When Sn₃Si₁₅Ge₁₆Sb₂ (Cm) (middle pair) is calculated with DFT (r2SCAN), the calculated gap between filled and empty levels is 0.000 eV.
We ran DFT-PBEsol on PtPdAs₄ (P-1) and found that its formation energy is -0.31 eV per atom.
When ordered Si₀.₅Ge₀.₅O₂(100) surface (Cmmm) (9.2 Å film) is calculated with HSE06@PBE, the calculated band gap is 4.22 eV.
When a neutral gallium monovacancy (V_Ga) in Ga₂AgHf (P4/mmm) (32-atom cell) is calculated with DFT-PBE, the mean outward shift of the defect site's first shell of neighbours is -0.047 Å and the largest shift of a host atom is 0.084 Å.
When an atomically thin sheet of PtHfS₄ (P2/m) (1 layer) is calculated with DFT-PBEsol, the ionization energy is 5.99 eV.
We ran r²SCAN+D4 on an atomically thin sheet of GaInSSe (R3m) (4 layers) (remark: doubtful) and found that its ionization energy is 4.72 eV.
When WTiTe₈(100) surface (P422) (12.9 Å film) is calculated with DFT-PBEsol, the surface energy is 0.23 J/m².
When BaCo2As2 (I4/mmm) is calculated with CHGNet 0.3.0 (machine-learned potential), the volume is 19.9 Å³ per atom.